Computed values

formula & space group & case & method & result \\
\hline
InSb & - & film with its surfaces parallel to the (110) planes, thickness ≈ 9 Å & DFT (r2SCAN) & ionisation energy 4.82 eV \\
F2Sr & - & film with its surfaces parallel to the (111) planes, roughly 10 Å in thickness, outermost F sites occupied by Cl & revPBE & calculated direct band gap 5.819 eV \\
ScAg2 & I4/mmm & (100) surface, 7.1 Å film & PET-OMAD-S (machine-learned potential) & surface energy σ 1.61 J/m2 \\
TiWSi4 & F222 & neutral Ti vacancy, 36-atom cell, from the pure elements & PET-MAD-S 1.6 (machine-learned potential) & formation energy 3.28 eV \\
InMnNi2 & #225 & neutral Ni-on-Mn antisite (Ni_Mn), 32-site supercell, all Δμ = 0 relative to the elemental phases & PET-OMat-S (machine-learned potential) & formation energy 0.40 eV \\
ordered Ca0.5Sr0.5O2 (100) & #97 & film thickness 9.7 Å & DFT-PBE & calculated direct band gap 2.451 eV \\
C40 Si2Ta (0001) & #180 & film thickness 6.6 Å & DFT (LDA) & electronic DOS in a window of about ±0.2 eV centered on the Fermi energy 0.857 states/eV per atom \\
ordered NbAs0.5P0.5 (010) & #44 & film thickness 5.1 Å & RPBE & electronic DOS in a window of about ±0.2 eV centered on the Fermi energy 0.904 states/eV per atom \\